Computed values

We ran r2SCAN on YHf2Re6 [#194] and found that its net magnetic moment is 0.00 μB per atom. We ran r2SCAN on MgNiPt2 [#123] and found that its density is 13.91 g/cm³, its energy above competing phases is 19 meV/atom, its cohesive energy is 4.95 eV/atom and its states at Fermi level is 0.57 per eV per atom. When La2HgO2 [#139] is calculated with r2SCAN, the volume is 22.3 Å³ per atom. We ran r2SCAN on Nb3Mo2Si3C [P63/mcm] and found that its net magnetic moment is 0.00 μB per atom. We ran r2SCAN on Ba4MnIr4Cu [#10] and found that its volume is 33.1 Å³ per atom. When WSi7Se8S7F [#1] is calculated with r²SCAN+rVV10, the calculated band gap is 1.33 eV. When the (100) face of DyO(NO3) [#39] is calculated with r²SCAN+rVV10 (remark: 4f levels left out), the semilocal electron affinity is 5.03 eV and the semilocal ionisation energy is 8.30 eV. When the (110) surface of InGa7O12 [P-1] is calculated with r2SCAN, the ionization potential is 7.13 eV. We ran r2SCAN on Ni3InSn4Sb [#164] and found that its density is 8.14 g/cm³, its energy above competing phases is 55 meV/atom, its cohesive energy is 3.66 eV/atom and its states at Fermi level is 0.42 per eV per atom. When the (001) face of Y2Bi4O8Te [#123] is calculated with r²SCAN+rVV10, the ionization potential is 5.11 eV. We ran r2SCAN on He_i in Gd3Al5O12 (gadolinium aluminum garnet) [#230] and found that its binding energy of one added He atom is -1.58 eV, its volume that one added He atom takes up is 3.4 Å³ and its change of the cell's net moment with one He atom added is 0.00 μB. We ran r2SCAN on the (100) face of YSc2PbN [#123] and found that its surface energy is 1.05 J/m².